First-principles data

cubic Tl2PbO4 in Fd-3m by HSE → net magnetization 0.0 Bohr magnetons per atom
rhombohedral Li16Mn7SiTe8O48 in R3 by r2SCAN+U → net magnetization 0.3 Bohr magnetons per atom